Computed values

## amorphous In-Ga-Zn oxide (In:Ga:Zn = 10:1:1), O atom (bonded to 2 In and 1 Ga; 2.70 Å from the defect) at interstitial H (charge +1; as a hydroxyl; nearest metals In at 2.6 Å, In at 2.7 Å, In at 2.7 Å, Ga at 2.9 Å and In at 3.0 Å)
LAK on r2SCAN geometries results
remark: such values missed their lab check; a learned potential made the glass
¹⁷O C_Q: 6.09 MHz

## amorphous InGaZnO4 (cooled at 270 K/ps), O atom (bonded to 1 In, 1 Ga and 1 Zn; 2.67 Å from the defect) at an O vacancy holding one H (charge -1; as H on metal; the missing O was bonded to 2 In and 2 Zn; nearest metals Zn at 1.7 Å, Zn at 1.9 Å, In at 2.7 Å, In at 2.7 Å and Ga at 3.2 Å)
DFT (r2SCAN) results
remark: such values missed their lab check; a learned potential made the glass; metals trap two of the electrons, and in HSE06 such forms are almost never as stable as charge +1; includes a lasting rearrangement of the glass
¹⁷O C_Q: 2.65 MHz
quadrupole asymmetry parameter η: 0.61

## a-InGaZnO (In:Ga:Zn = 1:1:2), O atom (bonded to 2 In and 1 Ga at 1.86 to 2.13 Å), defect-free, melt-quenched sample 2
r2SCAN with semicore states results
remark: such values missed their lab check; a learned potential made the glass
¹⁷O C_Q: 5.67 MHz

## amorphous In-Ga-O with In:Ga = 2:1, O atom (bonded to 3 In and 1 Ga; 2.66 Å from the defect) at an O vacancy (charge +2; the missing O was bonded to 1 In and 2 Ga; nearest metals Ga at 2.1 Å, In at 2.4 Å, Ga at 2.6 Å, In at 3.3 Å and In at 3.3 Å)
HSE06 on r2SCAN geometries results
remark: such values missed their lab check; a learned potential made the glass
¹⁷O C_Q: -3.01 MHz

## amorphous In-Ga-Zn oxide (In:Ga:Zn = 1:3:6), O atom (bonded to 3 Ga and 1 Zn; 2.90 Å from the defect) at an O vacancy (charge +2; the missing O was bonded to 1 Ga and 3 Zn; nearest metals Zn at 1.9 Å, Zn at 2.4 Å, Ga at 2.8 Å, Zn at 3.0 Å and Zn at 3.1 Å)
LAK on r2SCAN geometries results
remark: such values missed their lab check; a learned potential made the glass
¹⁷O C_Q: 1.78 MHz

## amorphous Ga-Zn-O with Ga:Zn = 2:1, O atom (bonded to 2 Ga and 1 Zn at 1.84 to 2.03 Å), defect-free, melt-quenched sample 1
LAK on r2SCAN geometries results
remark: such values missed their lab check; a learned potential made the glass
¹⁷O C_Q: 5.09 MHz

## amorphous In-Ga-O with In:Ga = 1:1, O atom (bonded to 1 In and 2 Ga; 2.83 Å from the defect) at interstitial H (charge +1; as a hydroxyl; nearest metals Ga at 2.4 Å, In at 2.7 Å, Ga at 3.0 Å, Ga at 3.0 Å and In at 3.1 Å)
DFT (r2SCAN) results
remark: such values missed their lab check; a learned potential made the glass
¹⁷O C_Q: 4.85 MHz
quadrupole asymmetry parameter η: 0.47

## amorphous Ga-Zn oxide (Ga:Zn = 5:1), O atom (bonded to 3 Ga; 3.67 Å from the defect) at an O vacancy holding one H (charge +1; as H on metal; the missing O was bonded to 3 Ga; nearest metals Ga at 2.0 Å, Ga at 2.4 Å, Ga at 2.5 Å, Ga at 3.1 Å and Zn at 3.5 Å)
DFT (r2SCAN) results
remark: such values missed their lab check; a learned potential made the glass
¹⁷O C_Q: 4.99 MHz
quadrupole asymmetry parameter η: 0.43